formula & space group & case & functional & result \\
\hline
TiZr$_2$O$_6$ & P4$_2$/mnm & (0 0 1) facet, t$_{film}$ = 14.1 Å & OFR2 & IP 4.48 eV \\
Ir$_3$Nb & P6$_3$/mmc & (10$\bar{1}$0) facet, t$_{film}$ = 9.6 Å & r2SCAN & calculated bandgap energy 0.00 eV \\
Ga$_4$Co$_3$ & R$\bar{3}$m & (0001) facet, t$_{film}$ = 12.8 Å & PBEsol & density of states N(E) averaged over approximately E$_F$ ± 0.2 eV 0.664 states/eV per atom \\
ordered ZnS$_{0.4}$Se$_{0.6}$ & Cm & - & r2SCAN & lattice constant a 6.800 Å; b-axis lattice constant 19.64 Å; length of lattice vector c 3.927 Å \\
ordered Cd$_{0.5}$Zn$_{0.5}$Se$_{0.75}$Te$_{0.25}$ & C2 & - & DD-r2SCANH & calculated widest band gap in the vicinity of the Fermi level 2.060 eV; calculated E$_{LUMO}$ − E$_{HOMO}$ 2.060 eV \\
Sn$_2$PdMg$_2$ & I4$_1$/amd & (0 0 1) facet, t$_{film}$ = 9.8 Å & PET-OMAD-S (machine-learned potential) & surface energy per unit area 0.71 J/m^2 \\
Sr2YSbO6 & R-3 & (11-20) surface, 11.7 Å film & r2SCAN+D3(BJ)-ATM & electron affinity (EA) 2.93 eV \\
H$_2$InAsO$_5$ & P$\bar{1}$ & tin at the arsenic position, 1 of 4 replaced & r2SCAN+D3(BJ) & total magnetic moment per cell 1 μ_B; max. atomic spin moment m$_s$ 0.654 μ_B \\